optB88-vdW predicts that a tin atom occupying an aluminum lattice site (SnAl) in AlNb4C2 [Cmcm] (site fraction 1/4) has an average DOS within approximately ±0.4 eV of the Fermi level of 0.453 states/eV per atom.
r2SCAN predicts that a rhodium atom occupying an aluminum lattice site (RhAl) in AlB2 [P6/mmm] (site fraction 1/18) has an average DOS within approximately ±0.4 eV of the Fermi level of 0.133 states/eV per atom.
r2SCAN+D3(BJ) gives a tellurium atom occupying a selenium lattice site (TeSe) (site 8 of 8) in MoW2TaSe8 [Cm] (6.25% Te doping) (remark: doubtful: the cells may differ in a second way, such as a distortion that only some of them made, so their differences needn't come from the stated change) an average DOS within approximately ±0.4 eV of the Fermi level of 0.210 states/eV per atom.
r2SCAN gives ZnCo3 [P-6m2] an average DOS within approximately ±0.4 eV of the Fermi level of 0.731 states/eV per atom, a spin polarization near E_F of -61.63 % and a largest on-site spin moment of 1.937 μ_B.
r2SCAN predicts that a neutral nitrogen vacancy (VN) (next to 3 Hf and 3 Ti) in Hf2Ti5C2N5 [P-1] (28-atom supercell) has an average DOS within approximately ±0.4 eV of the Fermi level of 0.336 states/eV per atom.
WC predicts that a silver atom occupying a platinum lattice site (AgPt) (next to 3 Pt and 3 Te) in mitrofanovite Pt3Te4 [R-3m] (site fraction 1/12) has an average DOS within approximately ±0.4 eV of the Fermi level of 0.345 states/eV per atom.
optPBE-vdW gives a silicon atom occupying a carbon lattice site (SiC) (6-fold site) in Al8C3N4 [R-3m] (site fraction 1/9) an average DOS within approximately ±0.4 eV of the Fermi level of 0.107 states/eV per atom.
HSE06 predicts that a cadmium atom occupying a germanium lattice site (CdGe) in C11b MoGe2 (5.56% Cd doping) has an average DOS within approximately ±0.4 eV of the Fermi level of 0.267 states/eV per atom.
r2SCAN+rVV10 predicts that a niobium atom occupying a molybdenum lattice site (NbMo) in CrMoBa2O6 [Fm-3m] (site fraction 1/4) has an average DOS within approximately ±0.4 eV of the Fermi level of 0.211 states/eV per atom, a spin polarization near E_F of -99.21 %, a total spin moment per cell of 9 μ_B and a largest on-site spin moment of 2.404 μ_B.
r2SCAN-L predicts that Al4NiRh2Ir [R-3m] has an average DOS within approximately ±0.4 eV of the Fermi level of 0.479 states/eV per atom.
r2SCAN+D3(BJ) gives Ta6S11Br [P31m] (middle dopant pair) an average DOS within approximately ±0.4 eV of the Fermi level of 0.513 states/eV per atom.
HSE06 predicts that Ag3CuSb4 [Cm] has an average DOS within approximately ±0.4 eV of the Fermi level of 0.337 states/eV per atom.
r2SCAN+SOC gives neutral antisite rhodium on the vanadium sublattice (Rh_V) (site 1 of 2) in Rh2V5Ta [P-4m2] (32-atom supercell) an average DOS within approximately ±0.4 eV of the Fermi level of 0.915 states/eV per atom.
HSE06 gives a nitrogen atom occupying an oxygen lattice site (NO) (6-fold site) in low-temperature orthorhombic CuLa2O4 (site fraction 1/16) an average DOS within approximately ±0.4 eV of the Fermi level of 0.110 states/eV per atom.
PBEsol predicts that Nb4Hf2C3 [C2/m] has an average DOS within approximately ±0.4 eV of the Fermi level of 0.472 states/eV per atom, a Voigt–Reuss–Hill shear modulus of 103.7 GPa, an isotropic Young's modulus in the Voigt–Reuss–Hill (VRH) scheme of 265.6 GPa, a highest zone-center phonon frequency of the computed cell of 668.1 cm^-1, a ΔH_mix relative to Nb2C (P-3m1) and Hf2C (P-3m1) of -7.178 meV per atom and a ν_H of 0.281.
rev-vdW-DF2 gives neutral antisite sulfur on the tin sublattice (SSn) in SnZrS2Te2 [P-3m1] (24-atom supercell) an average DOS within approximately ±0.4 eV of the Fermi level of 0.440 states/eV per atom.
HSE06 gives WMo5TaNb2 [Cm] an average DOS within approximately ±0.4 eV of the Fermi level of 0.417 states/eV per atom.
SOGGA predicts that Cu16FeBe15 [Fm-3m] has an average DOS within approximately ±0.4 eV of the Fermi level of 0.325 states/eV per atom, a spin polarization near E_F of -20.88 % and a largest on-site spin moment of 1.773 μ_B.
PBEsol gives a calcium atom occupying a magnesium lattice site (CaMg) in GaMg2 [P63/mmc] (site fraction 1/36) an average DOS within approximately ±0.4 eV of the Fermi level of 0.387 states/eV per atom.
PBEsol predicts that Cu14Au19Pt2 [P1] (near configuration) has an average DOS within approximately ±0.4 eV of the Fermi level of 0.316 states/eV per atom and an energy of the pair relative to the two isolated defects of -0.003 eV.
r2SCAN gives CuLi5 [Amm2] an average DOS within approximately ±0.4 eV of the Fermi level of 0.377 states/eV per atom.
HSE06 predicts that a lead atom occupying an aluminum lattice site (PbAl) (site 4 of 4) in Al9NbTa2 [I4/mmm] (site fraction 1/36) has an average DOS within approximately ±0.4 eV of the Fermi level of 0.110 states/eV per atom.
rMS-RPBEl gives an antimony atom occupying a bismuth lattice site (SbBi) (site 2 of 2) in Bi2IrLiO6 [R3] (site fraction 1/6) an average DOS within approximately ±0.4 eV of the Fermi level of 0.398 states/eV per atom.
HSE06 gives a silicon atom occupying an arsenic lattice site (SiAs) in In4NPAs2 [P-42m] (site fraction 1/8) an average DOS within approximately ±0.4 eV of the Fermi level of 0.129 states/eV per atom.